Calculated properties

Sr2LaGaO5 [Fmmm], holes by r²SCAN+SOC → peak thermoelectric power factor per relaxation time at room temperature 14 ×10¹⁰ W/(m K² s), peak thermoelectric power factor per relaxation time at 600 K 38 ×10¹⁰ W/(m K² s), peak thermoelectric power factor per relaxation time at 900 K 54 ×10¹⁰ W/(m K² s)
AsS3Sb [#62], holes by r²SCAN+SOC → peak thermoelectric power factor per relaxation time at room temperature 15 ×10¹⁰ W/(m K² s), peak thermoelectric power factor per relaxation time at 600 K 27 ×10¹⁰ W/(m K² s), peak thermoelectric power factor per relaxation time at 900 K 36 ×10¹⁰ W/(m K² s)
AgAlBaF6 [#149], n-type carriers by HSE06+SOC → peak thermoelectric power factor per relaxation time at room temperature 3.3 ×10¹⁰ W/(m K² s), peak thermoelectric power factor per relaxation time at 600 K 9.0 ×10¹⁰ W/(m K² s), peak thermoelectric power factor per relaxation time at 900 K 16 ×10¹⁰ W/(m K² s)
strontium hydride iodide [#129], n-type carriers by r²SCAN+SOC → largest ratio of power factor to scattering time at 600 K with a thermopower of at least 100 μV/K in magnitude 28 ×10¹⁰ W/(m K² s)
CN5O2Rb [#9], n-type carriers by HSE06+SOC (remark: The electrons are so heavy that they may hop rather than move in bands, which the calculation assumes) → peak thermoelectric power factor per relaxation time at room temperature 6.8 ×10¹⁰ W/(m K² s), peak thermoelectric power factor per relaxation time at 600 K 6.0 ×10¹⁰ W/(m K² s), peak thermoelectric power factor per relaxation time at 900 K 4.8 ×10¹⁰ W/(m K² s)
Cl2Tl [#88], holes by HSE06+SOC (remark: The holes are so heavy that they may hop rather than move in bands, which the calculation assumes) → peak thermoelectric power factor per relaxation time at room temperature 8.5 ×10¹⁰ W/(m K² s), peak thermoelectric power factor per relaxation time at 600 K 12 ×10¹⁰ W/(m K² s), peak thermoelectric power factor per relaxation time at 900 K 15 ×10¹⁰ W/(m K² s)
AsOYZn [#129], holes by HSE06+SOC → peak thermoelectric power factor per relaxation time at room temperature 27 ×10¹⁰ W/(m K² s), peak thermoelectric power factor per relaxation time at 600 K 65 ×10¹⁰ W/(m K² s), peak thermoelectric power factor per relaxation time at 900 K 98 ×10¹⁰ W/(m K² s)
Rh2Se4Zn [#227], n-type carriers by r²SCAN+SOC (remark: The undoped crystal's own electrons and holes change the coefficient by 10 μV/K or more up to 10¹⁸ per cm³ at 600 K and up to 10¹⁹ at 900 K, and the second set's often at heavier doping and lower temperature too. Those values hang on the gap, and on giving electrons and holes the same relaxation time. r2SCAN usually makes a gap too narrow. HSE06 gives these bands a gap of 1.17 eV) → largest ratio of power factor to scattering time at room temperature with a thermopower of at least 100 μV/K in magnitude 11 ×10¹⁰ W/(m K² s)
SrGe6N8 [Imm2], electrons by HSE06+SOC → peak thermoelectric power factor per relaxation time at room temperature 7.9 ×10¹⁰ W/(m K² s), peak thermoelectric power factor per relaxation time at 600 K 22 ×10¹⁰ W/(m K² s), peak thermoelectric power factor per relaxation time at 900 K 33 ×10¹⁰ W/(m K² s)
Na2CaP2O7 [P-1], electrons by r²SCAN+SOC → peak thermoelectric power factor per relaxation time at room temperature 3.0 ×10¹⁰ W/(m K² s), peak thermoelectric power factor per relaxation time at 600 K 8.4 ×10¹⁰ W/(m K² s), peak thermoelectric power factor per relaxation time at 900 K 15 ×10¹⁰ W/(m K² s)
mullite-type Al5BO9, holes by r²SCAN+SOC (remark: The holes are so heavy that they may hop rather than move in bands, which the calculation assumes) → peak thermoelectric power factor per relaxation time at room temperature 7.4 ×10¹⁰ W/(m K² s), peak thermoelectric power factor per relaxation time at 600 K 8.5 ×10¹⁰ W/(m K² s), peak thermoelectric power factor per relaxation time at 900 K 8.8 ×10¹⁰ W/(m K² s)
yttrium borate [#63], holes by HSE06+SOC → peak thermoelectric power factor per relaxation time at room temperature 19 ×10¹⁰ W/(m K² s), peak thermoelectric power factor per relaxation time at 600 K 32 ×10¹⁰ W/(m K² s), peak thermoelectric power factor per relaxation time at 900 K 36 ×10¹⁰ W/(m K² s)
potassium cuprate(III) [#63], n-type carriers by r²SCAN+SOC (remark: The undoped crystal's own electrons and holes change the coefficient by 10 μV/K or more up to 10¹⁸ per cm³ at 900 K, and the second set's often at heavier doping and lower temperature too. Those values hang on the gap, and on giving electrons and holes the same relaxation time. r2SCAN usually makes a gap too narrow. HSE06 gives these bands a gap of 2.97 eV) → peak thermoelectric power factor per relaxation time at room temperature 23 ×10¹⁰ W/(m K² s), peak thermoelectric power factor per relaxation time at 600 K 53 ×10¹⁰ W/(m K² s), peak thermoelectric power factor per relaxation time at 900 K 66 ×10¹⁰ W/(m K² s)
PdRuSb2Zr2 [#122], n-type carriers by HSE06+SOC → peak thermoelectric power factor per relaxation time at room temperature 6.6 ×10¹⁰ W/(m K² s), peak thermoelectric power factor per relaxation time at 600 K 18 ×10¹⁰ W/(m K² s), peak thermoelectric power factor per relaxation time at 900 K 32 ×10¹⁰ W/(m K² s)
Li6Nb2O7 [#2], holes by HSE06+SOC → peak thermoelectric power factor per relaxation time at room temperature 24 ×10¹⁰ W/(m K² s), peak thermoelectric power factor per relaxation time at 600 K 46 ×10¹⁰ W/(m K² s), peak thermoelectric power factor per relaxation time at 900 K 58 ×10¹⁰ W/(m K² s)
PSbSnZn [#9], holes by r²SCAN+SOC (remark: The undoped crystal's own electrons and holes change the coefficient by 10 μV/K or more up to 10¹⁸ per cm³ at 600 K and up to 10¹⁹ at 900 K, and the second set's often at heavier doping and lower temperature too. Those values hang on the gap, and on giving electrons and holes the same relaxation time. r2SCAN usually makes a gap too narrow. HSE06 gives these bands a gap of 0.91 eV) → peak thermoelectric power factor per relaxation time at room temperature 5.7 ×10¹⁰ W/(m K² s), peak thermoelectric power factor per relaxation time at 600 K 22 ×10¹⁰ W/(m K² s), peak thermoelectric power factor per relaxation time at 900 K 45 ×10¹⁰ W/(m K² s)